| compound | space group | system | functional | remark | ¹⁷⁷Hf Fermi contact hyperfine interaction [MHz] | dipolar ¹⁷⁷Hf hyperfine coupling constant T (A∥ = a<sub>iso</sub> + 2T) [MHz] |
|---|---|---|---|---|---|---|
| Hf1 O2 | #29 | Ta–Sc complex (Ta<sub>Hf</sub>–Sc<sub>Hf</sub>), charge -1, spin 1/2, about C1 symmetry, nucleus: Hf with 7 O at 2.03 to 2.26 Å, 3.41 Å from the atom with the most spin | DD-PBE0 on HSE06 geometries | hardly checked against measurements for such a metal; the electron may be partly the host's own; the isotropic part lacks core polarization | 7.16 | -0.30 |